We ran N12-SX on HfFeNiSi2 in I-4m2 (-2.4% axial strain in the [001] direction) and found that its theoretical E_g is 0.0 eV.

We ran HSE06 on CoNi3 in R-3m (+1.6% biaxial strain in the (0001) plane) and found that its theoretical E_g is 0.0 eV.

When CaHOF in Pmn21 is calculated with LDA, the theoretical E_g is 5.1 eV.

When W4Ag in I4/m is calculated with HSE06, the theoretical E_g is 0.0 eV.

When Zr4TiNb3Ge4 in I-42m is calculated with r2SCAN, the theoretical E_g is 0.0 eV.

When AgSc2In in Pmmm is calculated with MS-B86bl, the theoretical E_g is 0.0 eV.

We ran vdW-DF3-opt1 on AgF3 in R-3c (remark: doubtful: it relaxed to a cell whose proportions differ from the given one's by over 8%) and found that its theoretical E_g is 0.0 eV.

When Rb3KS2 in P-4m2 is calculated with HSE06, the theoretical E_g is 2.9 eV.

When Al3B2As5 in Imm2 is calculated with r2SCANh, the theoretical E_g is 1.4 eV.

We ran PBEsol+DMFT on Sc2MnAuC in P4/mmm (remark: not the ground state) and found that its theoretical E_g is 0.0 eV.

When AgCuZn2 in P63/mmc (in the unit cell of MgCuZn2) is calculated with PBEsol, the theoretical E_g is 0.0 eV.

When ordered Ta0.2Nb0.8 in I4/mmm (in the unit cell of TaMo4) is calculated with HSE06, the theoretical E_g is 0.0 eV.